Calculated properties

decomposition of surface-bound SiH3OH to surface-bound SiH2OH and hydrogen adatom on Mo(111); optB88-vdW//rev-vdW-DF2 (remark: the same calculation in rev-vdW-DF2 missed its lab check; it probably has a faster way to split); transition-state energy relative to the adsorbed reactant 0.01 eV; Ea,app (from the gas-phase reactant) -1.74 eV
reaction Ru(CH2CHCHCH)(PhEt)* → Ru(PhEt)* + CH2CHCHCH* on Ru(0001), PhEt: ethylbenzene; r2SCAN+rVV10//rev-vdW-DF2 (remark: the same calculation in rev-vdW-DF2 missed its lab check); transition-state energy relative to the adsorbed reactant 0.15 eV